First-principles data

r2SCAN+rVV10 predicts that GaN with 33.3% cation-site In doping in the layered-hexagonal (h-BN-type) phase, layers held planar (film constrained in plane to the (0001) net of the wurtzite phase, equibiaxial strain -1%, alloy modeled by one Ga32In16N48 SQS) (remark: not checked against measurements) has an energy relative to the wz film of 568.5 meV per formula unit.
r2SCAN+rVV10 gives layered h-ZnO (constrained to planar sheets) (in-plane lattice fixed to that of wurtzite (0001) at +1% biaxial strain) (remark: not checked against measurements) an energy relative to the wz film of 197.8 meV per formula unit.
DFT-r2SCAN predicts that layered hexagonal (held flat) GaN with Y on 33.3% of the cation sites (clamped to the wurtzite phase's (0001) plane at +2% biaxial strain, one quasi-random Ga32Y16N48 cell) (remark: not checked against measurements) has an energy relative to the wz film of 256.3 meV per formula unit.
HSE06 on r2SCAN+rVV10 geometries predicts that AlN with 4.17% cation-site B doping in the layered-hexagonal (h-BN-type) phase, layers held planar (film constrained in plane to the (0001) net of the wurtzite phase, equibiaxial strain +2%, alloy modeled by one Al46B2N48 SQS) (remark: not checked against measurements) has an energy relative to the wz film of 291.9 meV per formula unit.
DFT-PBEsol gives AlN with 16.7% cation-site B doping in the layered-hexagonal (h-BN-type) phase, layers held planar (film constrained in plane to the (0001) net of the wurtzite phase, equibiaxial strain -2%, alloy modeled by one Al40B8N48 SQS) (remark: not checked against measurements) an energy relative to the wz film of 431.7 meV per formula unit.